Formula; Space group; System; Theory; Remark; Result; lab value
Co3Pt2Pd2; I4/mmm; -; EAM (force field); doubtful: it relaxed to a cell whose proportions differ from the given one's by over 8%; wavenumber of the lowest-lying optical phonon at the Brillouin zone centre (negative if imaginary) 63.53 cm^-1; -
HfTi3C3N; R3m; -; PET-OMat-S (machine-learned potential); -; wavenumber of the lowest-lying optical phonon at the Brillouin zone centre (negative if imaginary) 113.3 cm^-1; -
In3PAs2; Imm2; -; r2SCAN+rVV10; -; wavenumber of the lowest-lying optical phonon at the Brillouin zone centre (negative if imaginary) 53.92 cm^-1; -
FePI; Pmn21; -2% [010] uniaxial strain; revPBE; -; wavenumber of the lowest-lying optical phonon at the Brillouin zone centre (negative if imaginary) 103.4 cm^-1; -
tetradymite-type Sb2SeTe2; R-3m; -; PBE+D3(BJ); -; wavenumber of the lowest-lying optical phonon at the Brillouin zone centre (negative if imaginary) 49.41 cm^-1; -
1T-HfSe2; P-3m1; -; rev-vdW-DF2; -; wavenumber of the lowest-lying optical phonon at the Brillouin zone centre (negative if imaginary) 94.66 cm^-1; -
In2GeSiO7; Cm; -0.75% biaxial strain in the (100) plane; DFT-PBE; -; wavenumber of the lowest-lying optical phonon at the Brillouin zone centre (negative if imaginary) 93.99 cm^-1; -
AgAuTe; Cmcm; -; DFT-PBEsol; -; wavenumber of the lowest-lying optical phonon at the Brillouin zone centre (negative if imaginary) 24.84 cm^-1; -
matlockite (PbFCl); -; -4.5% uniaxial deformation along [001], cell otherwise fixed; DFT-PBEsol; -; "wavenumber of the lowest-lying optical phonon at the Brillouin zone centre (negative if imaginary) 53.09 cm^-1; average high-frequency dielectric constant 4.920; long-wavelength refractive index n∞ averaged over polarisation directions 2.218; ne − no -0.109"; unstrained PbFCl (matlockite, P4/nmm): refractive index = 2.1 (at 589 nm)
K2RbBiI6; Fm-3m; -; DFT-PBEsol; -; wavenumber of the lowest-lying optical phonon at the Brillouin zone centre (negative if imaginary) -54.51 cm^-1; -
cubic BaZrO3; -; -; DFT (LDA); -; "wavenumber of the lowest-lying optical phonon at the Brillouin zone centre (negative if imaginary) 101.0 cm^-1; average high-frequency dielectric constant 4.923"; electronic permittivity = 4
Sr2PbZrO6; Fm-3m; -; SevenNet-0 (machine-learned potential); -; wavenumber of the lowest-lying optical phonon at the Brillouin zone centre (negative if imaginary) -180.7 cm^-1; -
Li6BiAsO8; P2; -; SevenNet-l3i5 (machine-learned potential); -; wavenumber of the lowest-lying optical phonon at the Brillouin zone centre (negative if imaginary) 101.6 cm^-1; -
CsZr2P2; I4/mmm; -; PET-OMat-S (machine-learned potential); -; wavenumber of the lowest-lying optical phonon at the Brillouin zone centre (negative if imaginary) 35.54 cm^-1; -
LiCoOSe; R3m; at a pressure of 4.5 GPa; PET-OMat-S (machine-learned potential); -; wavenumber of the lowest-lying optical phonon at the Brillouin zone centre (negative if imaginary) 173.8 cm^-1; -
2H-WSSe; -; -; r2SCAN+D3(BJ); -; wavenumber of the lowest-lying optical phonon at the Brillouin zone centre (negative if imaginary) 24.50 cm^-1; -